DFT results

AbA BcB CaC BcB stacked WSe₂ multilayer (layer number N = 4), atomic planes listed from the bottom, A/B/C for anions and a/b/c for cations by DFT-LDA (remark: not checked against measurements) => lattice const. (fixed to the 1L value) 3.252 Å, dipole potential step (upper vacuum relative to lower vacuum) -65.6 mV, out-of-plane 2D polarization (positive upward) -0.581 pC/m
parallel bilayer of HfS2 sliding from AbC AbC to AbC BcA stacking, atomic planes listed from the bottom, A/B/C for anions and a/b/c for cations by r2SCAN+rVV10 => lattice const. (fixed to the 1L value) 3.627 Å
a stack of α-In2Se3-type In2S3 (fourfold side down), α-In2Se3-type In2S3 (fourfold side down) and α-In2Se3-type In2S3 (fourfold side up) (bottom to top) in AbBcA BcCaB CbAaC stacking, sites lettered from the bottom, anions in capitals by DFT-LDA (remark: not checked against measurements) => lattice const. (fixed to the 1L value) 3.824 Å
4-layer stack of InSe in AbbA BccB CaaC AbbA stacking, atomic planes listed from the bottom, A/B/C for anions and a/b/c for cations by rev-vdW-DF2 (remark: not checked against measurements) => lattice const. (fixed to the 1L value) 4.035 Å, interlayer binding energy per unit area per interface 15.87 meV/Å², dipole potential step (upper vacuum relative to lower vacuum) -20.2 mV, out-of-plane 2D polarization (positive upward) -0.179 pC/m
an antiparallel bilayer of GaSe sliding from AbbA BaaB to AbbA CbbC stacking, sites lettered from the bottom, anions in capitals by r2SCAN+rVV10 => lattice const. (fixed to the 1L value) 3.751 Å
a parallel bilayer of WSi2N4 sliding from AbBcBbA BcCaCcB to AbBcBbA CaAbAaC stacking, sites lettered from the bottom, anions in capitals by optB86b-vdW (remark: not checked against measurements) => lattice const. (fixed to the 1L value) 2.908 Å, change in the electrostatic potential jump, upper minus lower vacuum -282.0 mV, 2D ferroelectric polarization (half the magnitude of the out-of-plane dipole change per area on switching) 1.249 pC/m, C11 component of the monolayer's 2D stiffness tensor 559.0 N/m, C12 component of the monolayer's 2D stiffness tensor 156.9 N/m
R-type MoSe₂ homobilayer switching from AbA BcB to AbA CaC stacking by interlayer sliding, biaxially strained by -4%, stacking written from the bottom layer up, anion sites capitalized by optB86b-vdW (remark: not checked against measurements) => unit-cell parameter frozen at the single-layer value for the imposed strain 3.159 Å, change in the electrostatic potential jump, upper minus lower vacuum 71.8 mV, 2D ferroelectric polarization (half the magnitude of the out-of-plane dipole change per area on switching) 0.318 pC/m, C11 component of the monolayer's 2D stiffness tensor 158.5 N/m, C12 component of the monolayer's 2D stiffness tensor 31.7 N/m
a 6-layer stack of BN in Ab Bc Ca Ab Bc Ca stacking, sites lettered from the bottom, anions in capitals by rev-vdW-DF2 (remark: not checked against measurements) => lattice const. (fixed to the 1L value) 2.509 Å, interlayer binding energy per unit area per interface 21.41 meV/Å², dipole potential step (upper vacuum relative to lower vacuum) 699.8 mV, out-of-plane 2D polarization (positive upward) 6.196 pC/m